Simulation summary

[DFT-r2SCAN] Ru4Al7Sb (P1), middle pair: shortest Sb–Sb distance = 3.446 Å
[DFT-r2SCAN] Mg2Cu4Si2S2SbTe5 (P1), middle pair: shortest Sb–Sb distance = 4.188 Å